monoclinic Y4Pt6ZnPdCd4 (#8) | DFT (PBEsol) | formation energy -0.80 eV per atom